Simulation summary

NiPtCd2Al8 (P2/m), neutral Cd vacancy (site 2 of 2), 24-atom cell, from the pure elements by LDA (remark: doubtful: it includes the strain energy of another functional's geometry) -> formation energy 0.89 eV